DFT results

formula, symmetry, case, theory, average nearest-neighbor outward relaxation at the defect site [angstrom], maximum host-atom displacement [angstrom]
MgLaCu, P-62m, "neutral La-on-Cu antisite (La_Cu) (9-fold site), 27-atom cell", DFT (r2SCAN), 0.128, 0.232